DFT results

Calculations on Sr$_2$(PO$_4$)I (P2$_1$/c) with r²SCAN yield a stiffness matrix element C$_{44}$ of 32.5 GPa, a stiffness matrix element C$_{55}$ of 18.0 GPa, a stiffness matrix element C$_{66}$ of 12.1 GPa, a stiffness matrix element C$_{15}$ of 3.0 GPa, a stiffness matrix element C$_{25}$ of -5.6 GPa and a stiffness matrix element C$_{35}$ of -5.9 GPa.
With r²SCAN, we obtain for CaMgPd$_5$P$_2$ (P4/mmm) a stiffness matrix element C$_{11}$ of 196 GPa, a stiffness matrix element C$_{12}$ of 86.6 GPa, a stiffness matrix element C$_{13}$ of 116 GPa, a stiffness matrix element C$_{33}$ of 202 GPa, a stiffness matrix element C$_{44}$ of 77.9 GPa and a stiffness matrix element C$_{66}$ of 55.1 GPa.
Calculations on SrB$_2$O$_4$ (Cc) with r²SCAN yield a number of electrons in occupied 2p states per B atom of 1.1, an occupied B 2p band center relative to the valence band maximum of -4.76 eV, a number of electrons in occupied 2p states per O atom of 5.0 and an occupied O 2p band center relative to the valence band maximum of -2.56 eV.
Calculations on La6FeAl2 (P-62m) with r²SCAN yield an intraband plasma frequency of 1.50 eV, a Fermi velocity v$_F$ (rms) of 2.00 ×10⁵ m/s, a bulk resistivity × electron mean free path of 47.9 ×10⁻¹⁶ Ω m², a lowest Drude plasma frequency of 1.24 eV, a Drude plasma energy (maximum over directions) of 1.93 eV and a ρλ product along the best axis of 33.2 ×10⁻¹⁶ Ω m².